First-principles data

According to r2SCAN, the V_Nb–Cl complex in NbC in Fm-3m (remark: not checked against measurements; the small cell strains the interstitial, raising its energy) has a common logarithm of the vacancy content per matrix atom that puts half of the Cl in Cl–vacancy complexes at 100 °C of -68.5, a common logarithm of the vacancy content per matrix atom that puts half of the Cl in Cl–vacancy complexes at 400 °C of -38.0 and a common logarithm of the vacancy content per matrix atom that puts half of the Cl in Cl–vacancy complexes at 800 °C of -23.8.

At the harmonic transition-state theory on optB88-vdW//rev-vdW-DF2 level, conversion of surface-bound cyclo[C(CH₂CH₃)(O)CHCHCHCH] to cyclo[C(CH₂CH₃)(O)CHCCHCH] by O adatoms, with OH* as co-product, on Ir(100) (remark: the same calculation in rev-vdW-DF2 missed its lab check on barriers; the barrier may be too low, as DFT didn't follow the whole path) shows a log10 of the forward rate constant in s⁻¹ at 200 °C, per site at unit coverages of -0.3, a log10 of the forward rate constant in s⁻¹ at 300 °C, per site at unit coverages of 2.0, a log10 of the forward rate constant in s⁻¹ at 400 °C, per site at unit coverages of 3.6 and a log₁₀(k_−1/s⁻¹), reverse step, per site with θ = 1 for each reacting adsorbate, T = 300 °C of 4.8.

According to harmonic transition-state theory on RPBE//rev-vdW-DF2, the reaction PtCl2(CO)2* → PtCl(CO)2* + Cl* on Si-terminated PtSi(011) (axes b < a < c) precovered with 5.7 Cl per nm² (1.58 nm² cell) (remark: the saddle has no imaginary mode on a rigid slab; the surface itself rearranges; the saddle is mainly another motion than the bond's breaking; may be too fast, as any rise to the separated fragments isn't counted; the reactant is unbound in this method, so this means little) has a lg(k_fwd/s⁻¹) at 200 °C of -25.6, a lg(k_fwd/s⁻¹) at 300 °C of -19.3 and a lg(k_fwd/s⁻¹) at 400 °C of -14.8.

At the HSE06 level, V_Al near the Al₂O₃/Al₀.₂₅Ga₀.₇₅N(0001) interface (0.8 Å into the Al0.25Ga0.75N from interface 1, the Ga face, (0001), of Al0.25Ga0.75N against Al2O3, at a site bonded to 3 N + 1 O) (remark: one site in one model; this method missed its lab check) shows an isotropic 14N hyperfine splitting constant of the atom bearing the most spin density, in the +2 charge state of 22.8 MHz.

At the PBEsol on r2SCAN geometries level, vacancy-mediated chromium diffusion in MoC in P-6m2 (on Mo's site, paired with a vacancy of Mo) (remark: the same calculation in r2SCAN missed its lab check) shows an activation energy for diffusion with a frozen-in vacancy concentration of 3.11 eV.

At the RPBE ΔSCF on r2SCAN+rVV10 geometries level, a Cl atom (bonded to Hf, and to Mo of the surface) of intact adsorbed HfCp2Cl2 on O-covered Mo(110) (0.50 ML, threefold sites, 2×1) (coverage 0.89 per nm²) (remark: its lab check passed, but had no case like this) shows a Cl 2p3/2 BE (vs. EF, one-point calibration to experiment) of 198.82 eV.

At the optB88-vdW//rev-vdW-DF2 level, the reaction Ta((CH3)3CN)(N(CH3)2)3(g) + 2 SiH2Cl2(g) → TaSi2(s) + CH3C(CH2)CH3(g) + 2 CH3NCH2(g) + 2 HCN(g) + 7/2 H2(g) + 4 HCl(g) (remark: this method missed its lab check, putting depositions too far uphill) shows a reaction energy (electronic) of 10.10 eV, a reaction Gibbs energy at 200 °C with all gaseous species at partial pressures of 1 bar of 2.67 eV, a reaction Gibbs energy at 300 °C with all gaseous species at partial pressures of 1 bar of 1.37 eV and a reaction Gibbs energy at 400 °C with all gaseous species at partial pressures of 1 bar of 0.05 eV.

At the r2SCAN ΔSCF on r2SCAN+rVV10 geometries level, an N atom (in C8H24N4Ta; bonded to 2 C and Ta, and to W of the surface; one of 3 alike) of reacted Ta(NMe2)5 (split into C8H24N4Ta (on W) and C2H6N (on W)) on pristine W(110) (coverage 0.88 per nm²) (remark: not checked against measurements; other products may be lower) shows a core-level N 1s binding-energy shift (relative to N bonded to 2 C and Ta in gaseous Ta(NMe2)5, a mean over 5 such atoms, after adding the adsorbate-free surface's work function) of 0.62 eV, an initial-state part of the N 1s shift (relative to N bonded to 2 C and Ta in gaseous Ta(NMe2)5, a mean over 5 such atoms, after adding the adsorbate-free surface's work function) of 2.68 eV and a final-state (screening) part of the N 1s shift (relative to N bonded to 2 C and Ta in gaseous Ta(NMe2)5, a mean over 5 such atoms, after adding the adsorbate-free surface's work function) of -2.06 eV.